Task: estimate the transition-state theory on RPBE//r²SCAN+rVV10 result for the etch step (*Si)SiF3 + *Si-F → *Si + *Si + SiF4(g) (SiF4 leaving, with a neighbour's F; once the site has reacted with 2 F2) on Si(111) terminated with one F per outermost Si atom (A = 1.15 nm² per surface cell) (remark: r2SCAN+rVV10 missed its lab check on barriers; an adsorbed atom starts beneath the surface).
Answer: log10 of the rate constant for crossing the barrier (in s⁻¹) at 25 °C -1.6, log10 of the rate constant for crossing the barrier (in s⁻¹) at 250 °C 4.8 and log10 of the rate constant for crossing the barrier (in s⁻¹) at 600 °C 8.3